DFT results

α-quartz SiO2(0001) with 9.7 F per nm², surface Si atom (bonded to 4 O; 3.0 Å below the surface's top heavy atom; one of 7 alike) | r²SCAN+rVV10 | length of the shortest silicon–oxygen bond 1.61 angstrom | maximum bond distance r$_{max}$(Si–O) 1.62 angstrom